First-principles data

Si(100)-(2×1)-H phase with all dimers doubly occupied as H–Si–Si–H, gain peak (mostly the scissor of CH2 bonded to two C) in the infrared difference spectrum (after less before, reacting groups only, field normal to the surface, 20 cm-1 line width) of the step Si-H* + Ru(EtCp)(dmpd) → Si-Ru(EtCp)* + Hdmpd (dmpd = 2,4-dimethylpentadienyl), cell area 1.2 nm² by r2SCAN+rVV10 (remark: the product may have lower forms) => harmonic vibrational wavenumber ν̃ 1454 cm^-1
hexagonal gallium mononitride, (Mn_Ga + B_Ga) complex, charge +1, C1 symmetry, local vibrational mode: the 2nd highest of 10 by DFT-r2SCAN (remark: may lie within the host's longitudinal optical band) => ω_harm 757 cm^-1, harmonic LVM frequency for ¹⁰B instead of ¹¹B at the defect B site 771 cm^-1
(101)-oriented alpha-cristobalite SiO2 with 4.9 Q3 Si-OH surface sites per nm², band of the Si-O stretch of OH bonded to Si (mixed with the motion of the slab's own bonds; the lower in wavenumber of 2 such; one mode per cell) at the reacting site before the step O-HfCl3* + HCOOH → O-HfCl2(O2CH)* + HCl (earlier: HfCl4 binds at O-H and loses Cl as HCl), cell area 1.6 nm² by r2SCAN+rVV10 (remark: such values missed their lab check in r2SCAN+rVV10) => harmonic vibrational wavenumber ν̃ 930 cm^-1, harmonic freq. (deuterated, H → D) 908 cm^-1
clean Mo(110), band of the bend of SiH bonded to four Mo (the higher in wavenumber of 2 such; one mode per cell) at the reacting site after the step SiH3* → SiH2* + H* (earlier: SiH4 dissociates at its bond to H), cell area 1.1 nm² by r2SCAN+rVV10 (remark: such values missed their lab check in r2SCAN+rVV10; the product may have lower forms) => harmonic vibrational wavenumber ν̃ 599 cm^-1, harmonic freq. (deuterated, H → D) 440 cm^-1
fluorinated hexagonal La2O3(0001), with 15.0 F per nm², band of the antisymmetric La-O stretch of O bonded to three La (one mode per cell), cell area 1.2 nm² by r2SCAN+rVV10 (remark: such values missed their lab check in r2SCAN+rVV10; one of several forms of this termination) => harmonic vibrational wavenumber ν̃ 483 cm^-1
wurtzite zinc monoxide [P6_3mc, No. 186], (Na_Zn + Ga_Zn) complex, charge 0, C1 symmetry, local vibrational mode: the 2nd highest of 3 found about its light atoms, mostly of atoms other than the defect's Na by HSE06 at r2SCAN's lattice (remark: its lab check passed, but had no case like this; the defect has a further local mode, which wasn't calculated; may lie within the host's longitudinal optical band) => ω_harm 609 cm^-1
diamond-cubic germanium [Fd-3m, No. 227], (Li_i + Si_Ge) complex, at the measured lattice, charge +1, C2v symmetry, local vibrational mode: the 2nd highest of 6 by DFT-HSE06 => harmonic wavenumber for a supercell of 64 lattice sites with single-k-point sampling 401 cm^-1
clean W(110), band of the antisymmetric C-H stretch of CH3 bonded to Si (2 modes per cell) at the reacting site after the step SiMe3(NMe2) → SiMe3* + NMe2*, cell area 1.1 nm² by r2SCAN+rVV10 (remark: such values missed their lab check in r2SCAN+rVV10; the product may have lower forms) => intensity-weighted mean harmonic frequency 3083 cm^-1, fundamental frequency in the Morse oscillator model 2954 cm^-1, harmonic freq. (deuterated, H → D) 2279 cm^-1
clean Ru(0001), band of the skeletal bend at C bonded to O and Ru (mixed with the skeletal bend at Ru bonded to C and 9 Ru; 2 modes per cell) at the reacting site after the step CoCp(CO)2 → Co(C5H5)(CO)* + CO*, cell area 1.0 nm² by r2SCAN+rVV10 (remark: such values missed their lab check in r2SCAN+rVV10; the product may have lower forms) => intensity-weighted mean harmonic frequency 433 cm^-1, harmonic freq. (deuterated, H → D) 433 cm^-1
hydroxylated monoclinic HfO2(-111), with 2.3 terminal OH and 2.3 bridging OH per nm², band of the symmetric Mo-O stretch of O bonded to Hf and Mo (one mode per cell) at the reacting site before the step O-MoO2Cl* + H2O → O-MoO2(OH)* + HCl (earlier: MoO2Cl2 binds at O-H and loses Cl as HCl), 1.3 nm² cell by r2SCAN+rVV10 (remark: such values missed their lab check in r2SCAN+rVV10) => harmonic vibrational wavenumber ν̃ 877 cm^-1
clean Ir(111), band of the in-plane vibration of H bonded to three Ir (the higher in wavenumber of 2 such; one mode per cell) at the reacting site before the step OMe* + H* → MeOH (earlier: MeOH dissociates at a bond to H), cell area 1.0 nm² by r2SCAN+rVV10 (remark: such values missed their lab check in r2SCAN+rVV10) => harmonic vibrational wavenumber ν̃ 719 cm^-1, harmonic freq. (deuterated, H → D) 509 cm^-1
clean Rh(111), band of the C-C stretch of CH bonded to two C and Rh (mixed with the bend of CH bonded to two C and Rh; skeletal bend at CH bonded to two C and Rh; the 3rd highest in wavenumber of 3 such; one mode per cell) at the reacting site after the step RuCp2 → Ru(C5H5)* + C5H5*, cell area 1.0 nm² by rev-vdW-DF2 (remark: such values missed their lab check in r2SCAN+rVV10; the product may have lower forms) => harmonic vibrational wavenumber ν̃ 911 cm^-1